r2SCAN+rVV10 predicts that the etch step *W + *OH + HF(g) → *W-F + H2O(g) (HF turning OH into H2O; once the site has reacted with 1 HF) on W(110), with half a layer of O in threefold hollows (2×1) (periodic surface cell, 1.13 nm² in area) has a W-F distance at the transition state (a bond that the reaction forms) of 2.35 Å, a O-H distance at the transition state (a bond that the reaction forms) of 2.16 Å, a F-H distance at the transition state (a bond that the reaction breaks) of 0.95 Å, a O-W distance at the transition state (a bond that the reaction breaks, shortest of 3) of 2.13 Å, a O-W distance at the transition state (a bond that the reaction breaks, longest of 3) of 3.14 Å and a lower bound on the transition state's imaginary frequency of 352 cm-1.